Compound	Symmetry	System	Method	Result	measured
orthorhombic HfSiO4	Cmmm, No. 65	-	HSE06 hybrid DFT	bulk modulus B 274 GPa	-
Cd5ZnS5Se	Cm	-	r2SCAN meta-GGA	calculated lowest direct bandgap 1.524 eV	-
CdGeP2 chalcopyrite	-	biaxially strained by +0.8% in the (110) plane	HSE06 hybrid DFT	calculated lowest direct bandgap 1.653 eV; median energy of optical excitations 4.800 eV; elastic strain energy 1.220 meV atom⁻¹; half-trace of the in-plane stress tensor (compression negative) 1.156 GPa	unstrained CdGeP2 (chalcopyrite, I-42d): band gap = 1.72 eV (298 K, direct)
trigonal ordered Cd0.5Mg0.5Se0.75Te0.25	P3m1, No. 156	-	PET-MAD-S 1.6 (machine-learned potential)	ΔEf -1.04 eV/atom	-
orthorhombic Hg3AgNb6	Amm2, No. 38	-	r2SCAN meta-GGA	bulk modulus B 133 GPa	-
monoclinic ordered SnCdSe0.5Te1.5	C2/m, No. 12	-	PET-MAD-S 1.6 (machine-learned potential)	V/N 29.0 Å^3/atom	-
tetragonal AgAuLu	I4mm, No. 107	-	DFT (PBEsol)	θD from elastic constants 225.7 K	-
Al3InP4S12Se4	P1	-	LAK	calculated band gap 2.67 eV	-